First-principles data

formula & space group & case & method & remark & surface energy [J/m²] \\
\hline
(10-10) Sr2Ni4GeSi surface & P-3m1 & 7.0 Å thick & GAM & doubtful: it includes the strain energy of another functional's geometry & 1.2 \\
(100) BaSrZnP2 surface & Cmc21 & 4.2 Å thick & PET-MAD-S 1.6 (machine-learned potential) & - & 0.7 \\
(11-20) YScCS surface & R3m & 5.3 Å thick & r2SCAN+D3(BJ)-ATM & - & 2.1 \\
TaMo & P4mm & (110) surface, 9.0 Å film & SG4 & doubtful: it includes the strain energy of another functional's geometry & 3.0 \\
(100) Co2NiAl5 surface & I4mm & 4.0 Å thick & SevenNet-0 (machine-learned potential) & - & 1.4 \\
(100) LaCuAlSi2 surface & I-4m2 & 8.1 Å thick & WC & doubtful: it includes the strain energy of another functional's geometry & 1.3 \\
(11-20) InAl4AsSb4 surface & R3m & 8.7 Å thick & MS1 & doubtful: it includes the strain energy of another functional's geometry & 0.6 \\
(100) CsAuSe3 surface & C2/c & 9.1 Å thick & r2SCAN+rVV10 & - & 0.3 \\
Mn5Co & P-62m & (10-10) surface, 3.7 Å film & MEAM (force field) & - & 1.7 \\
(10-10) Mg2RhAl3 surface & P63/mmc & 4.5 Å thick & HSE & doubtful: it includes the strain energy of another functional's geometry & 1.1 \\
Pt5Cu2Ga & Pbam & (100) surface, 10.7 Å film & GGA-PBEsol & - & 2.1 \\
(11-20) PbSnPo2 surface & R-3m & 6.9 Å thick & MS0 & doubtful: it includes the strain energy of another functional's geometry & 0.5 \\
(101) Ti3Sb surface & I4/mcm & 9.3 Å thick & LDA & doubtful: it includes the strain energy of another functional's geometry & 1.8 \\
(11-20) Ge2Te3 surface & R-3m & 8.1 Å thick & LDA & doubtful: it includes the strain energy of another functional's geometry & 0.4 \\
(010) Zr3Ti2TaN6 surface & C2/m & 4.7 Å thick & r²SCAN & - & 2.7 \\
(110) Ti3Nb2Ru5 surface & P2/m & 5.6 Å thick & r²SCAN & - & 2.7 \\